DFT results

We ran r2SCAN+rVV10 on Cmcm Sr₃Sn₂O₇ (100) on top of Pbam PbZrO₃ (001) and found that its ideal work of separation (W_sep) is 2.76 J m-2, its shortest film–substrate distance is 2.07 Å and its dipole-induced potential shift at the interface is -1.12 eV.
When P6₃/mmc MoS₂ (0001) on top of Pnma GeS (100) is calculated with r2SCAN+rVV10, the ideal work of separation (W_sep) is 0.39 J m-2, the shortest film–substrate distance is 3.33 Å and the dipole-induced potential shift at the interface is 0.12 eV.
We ran r2SCAN+rVV10 on Fddd RuAl2(001) on Fdd2 PtF4(010) and found that its ideal work of separation (W_sep) is 3.83 J m-2, its shortest film–substrate distance is 1.78 Å and its dipole-induced potential shift at the interface is -4.91 eV.
When P6₃/mmc PtSb (101̄0) on top of Pmn2₁ WTe₂ (001) is calculated with r2SCAN+rVV10, the ideal work of separation (W_sep) is 0.34 J m-2, the shortest film–substrate distance is 3.32 Å and the ΔΦ (PtSb relative to WTe₂) is -0.03 eV.
When Pm-3m ScAl3(100) on Fm-3m NbN(100) is calculated with r2SCAN+rVV10, the ideal work of separation (W_sep) is 1.92 J m-2, the shortest film–substrate distance is 2.19 Å and the ΔΦ (ScAl₃ relative to NbN) is 0.58 eV.
When P63/mmc InGaO3(10-12) on Fm-3m SnTe(110) is calculated with r2SCAN+rVV10, the ideal work of separation (W_sep) is 0.97 J m-2, the shortest film–substrate distance is 2.09 Å and the dipole-induced potential shift at the interface is 0.95 eV.
When R3̄m LiPb (101̄1) on top of P4₂/mnm MgF₂ (100) is calculated with r2SCAN+rVV10 (remark: this method failed a lab check: work of separation), the ideal work of separation (W_sep) is 0.47 J m-2.
We ran r2SCAN+rVV10 on Cmc2₁ Cs₂S₃ (110) on top of P1̄ Bi₄O₇ (010) and found that its ideal work of separation (W_sep) is 0.49 J m-2, its shortest film–substrate distance is 2.83 Å and its dipole-induced potential shift at the interface is 0.08 eV.